{"compound": "zirconium niobium aluminum carbide Zr3NbAl2C2", "space_group": "P3m1", "method": "PET-OMat-S (machine-learned potential)", "lowest optical-branch frequency at the BZ center (negative for an imaginary mode) [1/cm]": 68.58}
{"compound": "L12 PtCu3", "system": "+1.5% uniaxial strain along [110]", "method": "r²SCAN-L", "DOS within ~0.2 eV of E_F [states/eV per atom]": 0.421}
{"compound": "MnPtNi2", "space_group": "P4/mmm", "method": "DFT-LDA", "lowest optical-branch frequency at the BZ center (negative for an imaginary mode) [1/cm]": 163.1}
{"compound": "scandium silver chromium selenide Sc3Ag3CrSe8", "space_group": "R-3m", "method": "GGA-PBEsol", "DOS within ~0.4 eV of E_F [states/eV per atom]": 0.465, "spin polarisation in the vicinity of the Fermi level [%]": 28.65, "highest spin magnetic moment among all atomic sites [Bohr magnetons]": 2.779}
{"compound": "Ni-Al compound Ni5Al6", "space_group": "Immm", "method": "r²SCAN+rVV10", "ΔE_f [eV/atom]": -0.63}
{"compound": "In2Al4N3Sb3", "space_group": "P3m1", "method": "N12", "calculated energy gap [eV]": 0.00}
{"compound": "PbMg2Se2Te", "space_group": "Immm", "method": "GGA-PBEsol", "hole effective mass (harmonic mean over directions) [m_e]": 0.135}
{"compound": "Zr2FeIr2CoGa2", "space_group": "P-4m2", "method": "MACE-MPA-0 (machine-learned potential)", "lowest optical-branch frequency at the BZ center (negative for an imaginary mode) [1/cm]": 83.37}
{"compound": "chromium zirconium nitride CrZrN2", "space_group": "C2/m", "system": "spins 120° spiral", "method": "GGA-PBEsol", "DOS within ~0.4 eV of E_F [states/eV per atom]": 0.487, "highest spin magnetic moment among all atomic sites [Bohr magnetons]": 2.042, "magnetic energy difference ΔE vs. the FM-start calculation [meV per Cr atom]": 132.8}
{"compound": "Sn3Si2", "space_group": "R-3m", "system": "at 0.5 GPa", "method": "PET-MAD-S 1.6 (machine-learned potential)", "atomic volume [A^3/atom]": 28.5}
{"compound": "Co-Cu-Sn compound CoCu3Sn4", "space_group": "P-3m1", "method": "HSE06 hybrid DFT", "DOS within ~0.2 eV of E_F [states/eV per atom]": 0.296}
{"compound": "Lu4ScGa5", "space_group": "P4/mmm", "method": "PET-OMat-S (machine-learned potential)", "atomic volume [A^3/atom]": 20.9}
{"compound": "Ga2AlAs3", "space_group": "Cm", "method": "GGA-PBEsol", "ΔE_f [eV/atom]": -0.34}
{"compound": "C4H10N4Te2", "space_group": "P-1", "system": "at 4 GPa", "method": "r²SCAN+D3(BJ)", "remark": "doubtful", "hole effective mass (harmonic mean over directions) [m_e]": 1.170}
{"compound": "HfO2", "space_group": "Pca21", "method": "HSE06 hybrid DFT", "a-axis lattice constant [Å]": 5.245, "b [Å]": 5.034, "length of lattice vector c [Å]": 5.061, "ρ_calc [g/cc]": 10.46, "mean NN distance [Å]": 2.062, "shortest bond length from Hf to its first coordination sphere [Å]": 2.035, "experiment": "HfO2 (phase not stated): density 10.2 g/cm³"}
{"compound": "C18H18Br2N2O2", "space_group": "P-1", "method": "r²SCAN+D3(BJ)", "longest Br bond length in the first coordination shell [Å]": 1.904}
{"compound": "Zr-W-Al compound Zr2WAl2", "space_group": "P4/mbm", "method": "HSE06 hybrid DFT", "DOS within ~0.2 eV of E_F [states/eV per atom]": 0.453, "Voigt–Reuss–Hill shear modulus [GPa]": 88.75, "Hill Young's modulus E_H [GPa]": 221.5, "C11 [GPa]": 240.4, "C12 [GPa]": 134.9, "C13 [GPa]": 91.94}
{"compound": "CS14", "space_group": "R-3m", "method": "DFT-LDA", "CBM effective mass [m_e]": 0.68}
{"compound": "Ta-V-Rh compound TaV5Rh2", "space_group": "P-4m2", "system": "+1% biaxial strain in the (001) plane", "method": "PET-OMAD-S (machine-learned potential)", "atomic volume [A^3/atom]": 13.9}
{"compound": "rubidium cobalt hydride Rb3CoH6", "space_group": "Fm-3m", "system": "at 3 GPa", "method": "GGA-PBEsol", "median photon energy hν for optical transitions [eV]": 6.639}
{"compound": "Gd2S3-type Y2O3", "system": "+1.6% biaxial strain in the (001) plane", "method": "SOGGA11-X", "calculated min. direct gap [eV]": 6.389, "experiment": "unstrained Y2O3 (Ia-3): band gap 5.6 eV (approximate)"}
{"compound": "Ca2SOCl2", "space_group": "C2", "method": "HSE12s", "calculated min. direct gap [eV]": 4.516, "hole effective mass (harmonic mean over directions) [m_e]": 1.715}
{"compound": "MnFe8Ni3", "space_group": "Pmmm", "method": "DFT-LDA", "net magnetic moment μ [μB/atom]": 1.97}
{"compound": "MoTa2W5", "space_group": "Pm", "method": "EAM (force field)", "lowest optical-branch frequency at the BZ center (negative for an imaginary mode) [1/cm]": 105.8}
{"compound": "MnCo4Ga3", "space_group": "Pmmm", "system": "+2.4% biaxial strain in the (100) plane", "method": "GGA-PBEsol", "atomic volume [A^3/atom]": 11.7}
{"compound": "copper mercury aluminum telluride CuHg2AlTe4", "space_group": "Pmn2_1", "method": "r2SCAN meta-GGA", "remark": "doubtful: two programs disagree under PBEsol", "optical constant k at λ = 589 nm": 1.139}
{"compound": "C22H12N2O2S", "space_group": "P-1", "system": "at 2 GPa", "method": "rVV10", "longest O bond length in the first coordination shell [Å]": 1.457, "volumetric strain [%]": -9.425}
{"compound": "ytterbium iodide YbI2", "space_group": "Pnnm", "method": "HSE06 hybrid DFT", "mean NN distance [Å]": 3.110, "a-axis lattice constant [Å]": 7.134, "length of lattice vector c [Å]": 4.608, "mean I-site bond distance (CN = 3) [Å]": 3.123}
{"compound": "U2Fe3Si", "space_group": "P63/mmc", "method": "GGA-PBEsol", "DOS within ~0.4 eV of E_F [states/eV per atom]": 1.548}
{"compound": "Nb4Ag3Au5", "space_group": "I4mm", "method": "GGA-PBEsol", "ΔE_f [eV/atom]": -0.09}
{"compound": "hafnium germanide Hf3Ge2", "space_group": "P4/mbm", "method": "PET-OMAD-S (machine-learned potential)", "atomic volume [A^3/atom]": 18.4}
{"compound": "Ca4Ni4Ga", "space_group": "C2/m", "method": "MACE-MPA-0 (machine-learned potential)", "ΔE_f [eV/atom]": -0.27}